First-principles data

Q: What does r2SCAN give for the S-S pair (SC–SC) in C (Fd-3m, cubic) (charge +2, C3v symmetry, atom: the defect's S with the longer distance to its nearest C, with 3 C and 1 S as neighbours)?
A: The largest eigenvalue of the on-site force-constant matrix (all other atoms held fixed) is 50.1 eV/Å², the self-force constant along the middle principal axis with the rest of the lattice frozen is 49.1 eV/Å² and the on-site IFC (softest axis, other atoms fixed) is 34.9 eV/Å².

Task: estimate the r2SCAN result for B on Ga's site next to O on As's site in zinc-blende GaAs (F-43m) (charge -1, Cs symmetry, atom: the defect's O, with 1 B and 1 Ga as neighbours).
Answer: largest eigenvalue of the on-site force-constant matrix (all other atoms held fixed) 45.6 eV/Å², self-force constant along the middle principal axis with the rest of the lattice frozen 5.45 eV/Å² and on-site IFC (softest axis, other atoms fixed) 3.52 eV/Å²

Q: What does r2SCAN give for C on O's site next to F on O's site in bixbyite In2O3 (Ia-3) (charge -1, C1 symmetry, atom: the defect's C, with 4 In as neighbours)?
A: The largest eigenvalue of the on-site force-constant matrix (all other atoms held fixed) is 23.2 eV/Å², the self-force constant along the middle principal axis with the rest of the lattice frozen is 16.8 eV/Å² and the on-site IFC (softest axis, other atoms fixed) is 13.7 eV/Å².

Q: What does r2SCAN give for the P-H pair (P_Si–H_i) in zircon-type ZrSiO4 (charge 0, Cs symmetry, atom: the defect's P, with 1 H and 4 O as neighbours)?
A: The largest eigenvalue of the on-site force-constant matrix (all other atoms held fixed) is 53.0 eV/Å², the self-force constant along the middle principal axis with the rest of the lattice frozen is 46.7 eV/Å² and the on-site IFC (softest axis, other atoms fixed) is 42.0 eV/Å².